Simulation summary

Task: estimate the WC result for Hf<sub>2</sub>TiC<sub>3</sub> (space group P-3m1).
Answer: density of electronic states g(E) within roughly 0.2 eV on either side of the Fermi level 0.146 states/eV per atom